Computed values

Calculations on a surface W atom (bonded to 10 W, and to O of the adsorbate; level with the adsorbate-free surface's top heavy atom; one of 5 alike) beside reacted O3 (split into 3 × O (on W)) on bare W(110) (coverage 0.88 per nm²) with RPBE ΔSCF on r2SCAN+rVV10 geometries (remark: its lab check passed, but had no case like this; other products may be lower) yield a core-level W 4f7/2 binding energy (from the Fermi level, calibrated to one measured line) of 31.45 eV and a core-level W 4f7/2 binding-energy shift (relative to the substrate's own line) of 0.06 eV.

Calculations on orthorhombic Cu3Ge (axes a < c < b) with r2SCAN + Boltzmann transport with electron-phonon scattering (remark: this method missed its lab check) yield a phonon-limited resistivity at 295 K (along a) of 6.16 μΩ cm, a phonon-limited resistivity at 295 K (along b) of 7.48 μΩ cm, a phonon-limited resistivity at 295 K (along c) of 9.21 μΩ cm, a phonon-limited resistivity at 295 K (from the conductivity's mean over directions) of 7.41 μΩ cm and an electron mean free path at 295 K, as ρλ over the phonon-limited resistivity of 12.8 nm.

With RPBE//rev-vdW-DF2, we obtain for *CHCF2 → *CCF2 + *H over Ir(111) an activation barrier from the adsorbed reactant of 0.44 eV.

With r2SCAN, we obtain for interstitial H next to interstitial N in 4H-SiC in P63mc (4H polytype, charge 0, Cs symmetry, local vibrational mode: the 5th highest of 8) a share of the mode's kinetic energy (on the defect's N) of 0.68, a share of the mode's kinetic energy (on a Si 1.69 Å from the defect's N, the higher in share of 2 such) of 0.11, a share of the mode's kinetic energy (on a Si 1.69 Å from the defect's N, the lower in share of 2 such) of 0.07, a share of the mode's kinetic energy (on the defect's H) of 0.05, a share of the mode's kinetic energy (on a C 1.09 Å from the defect's H) of 0.04 and an angle of the motion from the c axis (for the defect's N) of 22 degrees.

Calculations on the reaction Si(SiH3)4(g) → Si(SiH3)3* + SiH3* (dissociative adsorption) at the two atoms of one dimer (bare Si and bare Si) on otherwise saturated Cl/Si(001)-(2×1) surface (2.36 nm² cell) with rev-vdW-DF2//r2SCAN+rVV10 (remark: r2SCAN+rVV10 missed its lab check on barriers) yield an activation barrier (from the adsorbed state) of 1.12 eV, a transition-state energy (relative to the separated reactants) of -0.08 eV, a reverse barrier of 1.83 eV and an overall barrier (largest rise from any state to a later one) of 1.12 eV.

With PBEsol on r2SCAN geometries, we obtain for the model's 6 N atoms bonded to five Ti and one Hf in the electrode in a stack of a-HfO2/a-SiO2 MIM structure (TiN(001) electrodes, added O dose of 1.7 × 10¹⁴ atoms/cm²) (remark: atoms' shifts narrowly missed their lab check; one small model of the interface) a mean initial-state N 1s binding-energy shift (relative to the mean line inside the electrode) of -0.05 eV, a lowest initial-state N 1s binding-energy shift (relative to the mean line inside the electrode) of -0.26 eV and a highest initial-state N 1s binding-energy shift (relative to the mean line inside the electrode) of 0.10 eV.

With TASK, we obtain for V_O defect in the interface region of a-Al2O3 on a-SiO2 (0.6 Å into the amorphous Al2O3 from interface 1) (remark: one site in one model; shallow levels aren't counted; a lower structure may be missing) a stable charge with the Fermi level at the VBM of amorphous Al2O3 of 2 e and a stable charge with the Fermi level at the CBM of amorphous Al2O3 of 0.00 e.

With RPBE//rev-vdW-DF2, we obtain for Al(CH3)3Cl* + Rh(CO)2* -> Al(CH3)2Cl* + Rh(CH3)(CO)2* on Al/Rh-terminated RhAl (110) (remark: a pose with a barely broken bond is lower) an activation barrier from the separately adsorbed reactants of 0.41 eV.

Calculations on a Ru atom (in O2Ru; bonded to 2 O, and to 4 Mo of the surface) of reacted RuO4 (split into ORu (on Mo) and 3 × O (on Mo)) on Mo(110) (clean surface) (coverage 0.89 per nm²) with r2SCAN ΔSCF on r2SCAN+rVV10 geometries (remark: not checked against measurements; other products may be lower; less sure for a transition metal in a compound) yield a core-level Ru 3d5/2 binding-energy shift (relative to Ru bonded to 4 O in gaseous RuO4, after adding the adsorbate-free surface's work function) of -11.77 eV, an initial-state part of the Ru 3d5/2 shift (relative to Ru bonded to 4 O in gaseous RuO4, after adding the adsorbate-free surface's work function) of -7.45 eV and a final-state (screening) part of the Ru 3d5/2 shift (relative to Ru bonded to 4 O in gaseous RuO4, after adding the adsorbate-free surface's work function) of -4.32 eV.

Calculations on the gas-phase DEA channel Ru(OH)2 + e⁻ → Ru(OH)⁻ + OH with ωB97M-V//ωB97X-D3(BJ) (remark: not checked against measurements; a ground state's spin is unsure) yield a thermochemical threshold energy at 0 K of 3.03 eV.

With binary-encounter-Bethe (BEB) theory on Hartree-Fock orbitals with an ωB97M-V threshold, we obtain for gaseous Al(tBu)2 (name: bis(tert-butyl)aluminium) (remark: not checked against measurements) a total electron-impact ionization cross section at 50 eV of 24.0 Å², a total electron-impact ionization cross section at 70 eV of 25.1 Å², a total electron-impact ionization cross section at 100 eV of 24.1 Å², a total electron-impact ionization cross section at 200 eV of 18.7 Å², a total electron-impact ionization cross section at 500 eV of 10.8 Å² and a total electron-impact ionization cross section at 1000 eV of 6.50 Å².

With ωB97M-V//r2SCAN+rVV10, we obtain for AsH3 on Si0.5Ge0.5(100)-(2×1):H, one H on every dimer atom (coverage 0.82 per nm², intact) (remark: not checked against measurements; one random arrangement of the alloy) an adsorption energy (negative if bound) of -0.26 eV.

Calculations on polar orthorhombic (Pca21) Hf0.5Zr0.5O2 with Sr on 6.25% of the cation sites and compensating vacancies on 3.12% of the O sites ((111) film at -2% biaxial strain, one quasi-random Hf15Zr15Sr2O62 cell, single domain, axis 1 the long one and 3 along the polarization as counted from fluorite) with PBEsol (remark: not checked against measurements) yield an elastic constant C11 of 364 GPa, an elastic constant C22 of 360 GPa, an elastic constant C33 of 360 GPa, an elastic constant C23 of 128 GPa, an elastic constant C13 of 132 GPa and an elastic constant C12 of 157 GPa.

Calculations on the Pd + Ir system (two neutral atoms in free space) (lowest electronic state found, relative to the separate atoms) with scalar-relativistic LDA (remark: not checked against measurements; lacks spin-orbit coupling, which matters here) yield an interaction energy (1.1 Å apart) of 152.5 eV, an interaction energy (1.2 Å apart) of 94.02 eV, an interaction energy (1.3 Å apart) of 57.60 eV, an interaction energy (1.4 Å apart) of 34.26 eV, an interaction energy (1.5 Å apart) of 19.50 eV and an interaction energy (1.6 Å apart) of 10.22 eV.

With PBE0-D3(BJ)//ωB97X-D3(BJ), we obtain for the gas-phase dissociative electron attachment e⁻ + IrO2H2 → Ir(O)H2⁻ + O (remark: not checked against measurements) a thermochemical threshold energy at 0 K of 2.68 eV.

Calculations on the initial uptake of HfCl4 after the inhibitor 2,2,6,6-tetramethyl-3,5-heptanedione (enol) (100 Pa; a layer with a one-molecule gap in each cell wherever it stays) on bare W(110) versus amorphous SiO2 with 4.1 OH per nm² (precursor at 10 Pa) with transition-state theory on rev-vdW-DF2//r2SCAN+rVV10 (no better than guessing on published processes) (remark: this method missed its lab check on sticking probabilities; first steps on ideal surfaces, not a film's selectivity; one patch of a glass that a learned potential made; the slab has a lower form; this approach missed its lab check on selectivity; uptake on SiO2 may be too low; uptake on W(110) may be too high) yield a log10 of the uptake rate on W(110) over that on SiO2 (150 °C) of 0.1, a log10 of the uptake rate on W(110) over that on SiO2 (250 °C) of 0.4 and a log10 of the uptake rate on W(110) over that on SiO2 (350 °C) of 1.0.

With scalar-relativistic MP2, we obtain for an isolated pair of neutral Ne and Rb atoms (lowest electronic state found, relative to the separate atoms) (remark: not checked against measurements) an interaction energy (0.5 Å apart) of 782.7 eV, an interaction energy (0.6 Å apart) of 460.7 eV, an interaction energy (0.7 Å apart) of 272.2 eV, an interaction energy (0.8 Å apart) of 163.7 eV, an interaction energy (0.9 Å apart) of 102.8 eV and an interaction energy (1 Å apart) of 67.86 eV.

Calculations on the reaction Rh(acac)(cod)* → Rh(CH3C(O)CHC(CH2)O)(cod)* + H* on Rh(111) precovered with 5.7 NH per nm² (1.57 nm² cell, acac: acetylacetonate, cod: 1,5-cyclooctadiene) with RPBE//rev-vdW-DF2 (remark: any barrier to entering the layer is left out) yield an energy of the transition state relative to the gas-phase reactant of 3.69 eV.

With binary-encounter-Bethe (BEB) theory on Hartree-Fock orbitals with an ωB97M-V threshold, we obtain for gaseous Ga(allyl)Me (name: (allyl)(methyl)gallium) (remark: not checked against measurements) a total electron-impact ionization cross section at 8 eV of 0.214 Å², a total electron-impact ionization cross section at 10 eV of 0.776 Å², a total electron-impact ionization cross section at 12 eV of 1.52 Å², a total electron-impact ionization cross section at 15 eV of 2.84 Å², a total electron-impact ionization cross section at 20 eV of 5.86 Å² and a total electron-impact ionization cross section at 30 eV of 10.0 Å².

Calculations on random vacancies on the Pd sublattice of hexagonal Pd2Si in No. 189 (5.8 per 100 lattice sites, or 9% of the Pd sites, atoms at rest, averaged over directions) with r2SCAN + Kubo-Greenwood on PBEsol geometries (remark: not checked against measurements; the extrapolation to zero broadening is over 20% unsure; part may come from the host's own distortion; a cell changed shape, which a film might not allow) yield a residual resistivity of 41.5 μΩ cm and a residual resistivity per defect concentration of 7.1 μΩ cm per % of sites.

With rev-vdW-DF2//r2SCAN+rVV10, we obtain for the reaction O-H* + O-ZrCl3* → (O)2ZrCl2* + HCl (later ligand exchange; following O-H* + ZrCl4 → O-ZrCl3* + HCl; the grafted Zr is bonded to one O and two OH of the surface) on hydroxyl-covered α-Al2O3(0001) surface bearing 15.3 bridging OH groups nm⁻² (1.37 nm² cell) (remark: not checked against measurements) a reaction energy (to the separated products, at the best site found) of 1.63 eV.

With r2SCAN with a full core hole, we obtain for an O atom (neighbours Ga at 1.90 Å (which has 4 O), Zn at 1.96 Å (3 O), Zn at 2.03 Å (5 O), Zn at 2.07 Å (3 O); 2.93 Å from the defect) at an O vacancy (charge 0; the missing O was bonded to 1 Ga and 3 Zn; nearest metals Ga at 1.6 Å, Zn at 1.6 Å, Zn at 1.9 Å, Zn at 2.5 Å and Zn at 3.3 Å) in amorphous In-Ga-Zn-O (In:Ga:Zn = 1:3:6) (remark: such values missed their lab check; a learned potential made the glass) a shift of the onset of the O K-edge absorption (relative to the same atom without the defect) of -0.35 eV and a shift of the centroid of the O K-edge absorption (relative to the same atom without the defect) of 0.05 eV.

With rev-vdW-DF2, we obtain for the decomposition of Pt(CH2CHCH)* to Pt* + CH2CHCH* over silicon-terminated PtSi(011) (indexed with b < a < c) (remark: this method puts whole depositions too far uphill) a reaction energy (each species adsorbed separately) of 0.07 eV.

Calculations on tetragonal Hf0.5Zr0.5O2 (P42/nmc) (clamped to the polar phase's (001) plane at +1% biaxial strain, in its own lowest orientation, one quasi-random Hf16Zr16O64 cell) with PBEsol (remark: not checked against measurements) yield a shortest edge of the pseudocubic cell of 5.032 Å, a middle edge of the pseudocubic cell of 5.085 Å and a longest edge of the pseudocubic cell of 5.295 Å.

With HISS, we obtain for V_O defect in the interface region of Al2O3 on GaN(0001) (3.1 Å into the amorphous Al2O3 from interface 1, the Ga face, (0001), of GaN against Al2O3, at a site bonded to 3 Al) (remark: one site in one model; a metastable level in HSE06; the same calculation in HSE06 missed its lab check) a transition level above valence band of GaN (+1/0) of 3.05 eV.

Calculations on an O vacancy in a stack of amorphous HfO2 between TaN(001) electrodes (1.9 Å from the electrode's outer plane at interface 2, at a site bonded to 2 Hf + 1 Ta, 8.0×10¹³ per cm²) with PBEsol (remark: one site in one model; the defect moves or rebonds away from this site; includes a wider rearrangement of the stack; another form of the defect shifts it differently; only its sign was checked against measurements) yield a shift of the electron barrier (positive if the effective work function rises) of 0.20 eV.

Calculations on self-trapped holes (a peroxide at charge +2) in amorphous In-Ga oxide (In:Ga = 2:1) (on atoms within a few Å of an O site at the top of the valence band, originally bonded to In at 2.02 Å, In at 2.07 Å, In at 2.14 Å) with HSE06 (remark: a learned potential made the glass; not checked against measurements, and a related check on crystals missed; one site in one model) yield a transition level below conduction band (+2/0) of 1.40 eV and a transition level above valence band (+2/0) of 1.13 eV.

With PBE0-D3(BJ)//ωB97X-D3(BJ), we obtain for the gas-phase dissociative ionization e⁻ + ZnMe2(NHMe2) → ZnMe2⁺ + HNMe2 + 2 e⁻ (remark: not checked against measurements) a thermochemical threshold energy at 0 K of 9.18 eV.

With CCSD(T)//ωB97X-D3(BJ), we obtain for ion-pair production in the gas phase (e + CoCl2(OH2) → H2O⁺ + CoCl2⁻ + e) (remark: not checked against measurements) a thermochemical threshold energy at 0 K of 10.78 eV.

With r2SCAN-D4//PBE0-D3(BJ), we obtain for the gas-phase reaction BH2(NHtBu) → BH2(NH2) + Me2C=CH2 (remark: not checked against measurements) an activation enthalpy at 298 K (one step) of 306.9 kJ/mol.

With r2SCAN, we obtain for a Ga atom (neighbours O at 1.85, 1.87 and 1.92 Å; H at 1.60 Å; nearest metal Ga at 2.97 Å; 1.6 Å from the defect) at interstitial H (charge -1; as H on metal; nearest metals Ga at 1.6 Å, Zn at 2.0 Å, Ga at 2.8 Å, In at 3.0 Å and Ga at 3.3 Å) in amorphous InGaZnO4 (remark: not checked against measurements; a learned potential made the glass; usually not the lowest form at this charge; includes a lasting rearrangement of the glass; without the cell's charged background, about 0.2 eV higher per unit of positive charge; with the core hole its sign may differ) an initial-state Ga 1s binding-energy shift (relative to its element's mean in the defect-free film) of 0.23 eV and an initial-state Ga 1s binding-energy shift (relative to the same atom without the defect) of 0.30 eV.

Calculations on H on O's site in monoclinic HfO2 in P21/c (threefold O site, charge +1) with r2SCAN yield an on-site force constant of H (softest direction) of 2.1 eV/Å², an on-site force constant of H (intermediate direction) of 4.6 eV/Å² and an on-site force constant of H (stiffest direction) of 7.0 eV/Å².